Calculated properties

Pd8 Pt4 Ta1 Zr3 [I4/mmm] by EAM (force field) => lowest optical phonon at the zone centre (negative if imaginary) 32.05 cm⁻¹
Cu3 Pt5 [Cmmm] by HSE06 hybrid DFT => lowest optical phonon at the zone centre (negative if imaginary) 65.58 cm⁻¹
C26H10N4 [P-1], at 8 GPa by rVV10 (remark: doubtful: the cell isn't fully relaxed) => lowest optical phonon at the zone centre (negative if imaginary) 57.94 cm⁻¹
C4H6I2N2Zn [Cmcm], P = 8 GPa by rVV10 => lowest optical phonon at the zone centre (negative if imaginary) -312.7 cm⁻¹
Bi3 La1 Mo4 N12 [C2] by PET-OMAD-S (machine-learned potential) => lowest optical phonon at the zone centre (negative if imaginary) -53.58 cm⁻¹
Cs2 Ge1 I4 [I4/mmm] by PET-OMAD-S (machine-learned potential) => lowest optical phonon at the zone centre (negative if imaginary) 16.01 cm⁻¹
Co2Pt3 [C2/m] by EAM (force field) => lowest optical phonon at the zone centre (negative if imaginary) 95.89 cm⁻¹
Ag2 Ga2 S1 Se3 [Fmm2] by PET-MAD-S 1.6 (machine-learned potential) => lowest optical phonon at the zone centre (negative if imaginary) -57.68 cm⁻¹